Calculated properties

orthorhombic silver sesquioxide [No. 43], +3% [001] uniaxial strain | DFT-r2SCAN | total energy per atom referenced to zero strain 1.276 meV per atom | axial stress under uniaxial loading (tensile positive) 1.074 GPa
CrMn2Ni [Fm-3m], +1.2% biaxial strain in the (001) plane | MEAM (force field) | total energy per atom referenced to zero strain 0.734 meV per atom | ⟨σ∥⟩ (tension positive) 1.024 GPa